Simulation summary

Within r2SCAN meta-GGA, cubic CuGe2 [Fm-3m] is found to have an atomic volume of 16.9 Å3/atom.
orthorhombic Ca2O5TiZn [Pnma] was studied in r2SCAN+rVV10, where its atomic volume equals 12.3 Å3/atom.
A dilute Cu solute in Ti3NbC4 [Cmmm] was studied in r2SCAN meta-GGA, where its Cu solution enthalpy equals 2.38 eV, its enthalpy of dissolution per Cu atom at saturation equals 2.38 eV, its ΔV per Cu atom equals 8.7 Å^3 and its heat of solution at saturation minus that from the element equals 0.00 eV.
Within r2SCAN meta-GGA, cubic BCu2Pt3 [P4_332] is found to have a magnetization M of 0.00 Bohr magnetons per atom.
the (2 1 1) tetragonal CuGeLiSe4Sr surface [I-4] was studied in r2SCAN meta-GGA, where its surface energy per unit area equals 0.44 J m-2.
Within r2SCAN meta-GGA, monoclinic B4Gd2MgO10 [P2_1/c] is found to have a ΔHf of -3.08 eV per atom.
Bi3Te2S [P-3m1] was studied in r2SCAN+rVV10, where its atomic volume equals 32.4 Å3/atom.
Within HSE06, as a correction to r2SCAN+rVV10, the (0 0 1) orthorhombic AgF7Zn surface [Imma] is found to have an IP_HSE06 of 11.43 eV and an EA (HSE06, most stable surface) of 9.96 eV.
Within r2SCAN meta-GGA, GdPd6Sn [Fm-3m] (remark: the magnetic order is undecided) is found to have a magnetization M of 0.89 Bohr magnetons per atom.
Within HSE06 hybrid DFT, Gd2MgZrO6 [P21/c] is found to have an atomic volume of 12.4 Å3/atom.
Within RPBE, the (010) surface of Pd2PtSi [Pnma] (slab: large) is found to have an E_ads(H) from RPBE of -0.29 eV, an E_ads(S) from RPBE of -0.60 eV and a RPBE adsorption energy of H relative to that of S of 0.30 eV.
Within r2SCAN meta-GGA, orthorhombic AlF3 [Pmmn] (remark: with most of the surface rearranged) is found to have an area-averaged γ of the equilibrium crystal shape (ECS) of 0.73 J m-2, a proportion of the equilibrium particle surface occupied by the dominant facet type of 29 %, an ECS flatness of 1.25, a particle elongation (Gibbs–Wulff construction) of 1.54, a sphericity Ψ of the equilibrium particle shape of 0.88 and an energy of formation of a 5 nm nanocrystal of -3.756 eV per atom.
rhombohedral N11Na2Nb4Ti4V [R-3m] was studied in r2SCAN meta-GGA (remark: the magnetic order is undecided), where its magnetization M equals 0.00 Bohr magnetons per atom.
tetragonal NdTe2 [P4/nmm] was studied in r2SCAN+rVV10, where its ΔHf equals -1.49 eV per atom.
the (11-20) rhombohedral Ba2BiO6Y surface [R-3] was studied in r2SCAN meta-GGA, where its surface energy per unit area equals 1.16 J m-2.
Within G₀W₀@r2SCAN, orthorhombic Mg3N4W [Pnma] is found to have a calculated Eg (G0W0) of 4.84 eV.
rhombohedral CoY [R-3m] was studied in r2SCAN+rVV10, harmonic, where its minimum optical phonon frequency at q = 0 (r2SCAN, imaginary given as negative) equals 98 cm^-1, its highest Γ-point phonon frequency without LO-TO splitting (r2SCAN) equals 320 cm^-1, its softest cell-doubling zone-boundary phonon in r2SCAN (imaginary frequencies given as negative) equals 34 cm^-1, its frequency of the leading phonon instability in r²SCAN (negative, 0 if no mode is unstable) equals 0 cm^-1, its r²SCAN maximum phonon frequency ω_max equals 320 cm^-1 and its phonon DOS centroid (r2SCAN) equals 156 cm^-1.
Within HSE06 hybrid DFT, orthorhombic InKP2 [P2_12_12_1] is found to have a magnetization M of 0.00 Bohr magnetons per atom.
Within r2SCAN meta-GGA, hexagonal C7W8 [P-6m2] is found to have a bulk modulus B of 372 GPa.
rhombohedral Al5MgNb2ScZr [R-3m] was studied in DFT (PBEsol), where its shear elastic modulus equals 78 GPa and its elastic modulus equals 191 GPa.
Ca2TaRu2 [I4/mmm] was studied in r2SCAN meta-GGA, where its shear elastic modulus equals 34 GPa and its elastic modulus equals 87 GPa.
Within DFT (PBEsol), the (1 4 0) orthorhombic K2PPt8 surface [Amm2] is found to have a surface energy per unit area of 1.31 J m-2.
Within r2SCAN+rVV10, the (1 0 -1) triclinic CsGe2PdRb surface [P-1] is found to have a surface energy per unit area of 0.42 J m-2.
Within a learned potential, on slabs that it relaxed and DFT didn't, cubic InNPd2Zr3 [Fd-3m] is found to have a ⟨γ⟩_Wulff (MLIP-relaxed slabs, not DFT-relaxed) of 2.16 J m-2, a surface area share of the dominant form in the equilibrium morphology (slabs relaxed by ML potential, not DFT) of 32 %, a Wulff shape flatness (MLIP-relaxed slabs, no DFT relaxation) of 1, an elongation of the equilibrium crystal shape from slabs relaxed with a machine-learned potential rather than DFT of 1 and an equilibrium morphology sphericity (slabs optimised by ML potential, not by DFT) of 0.98.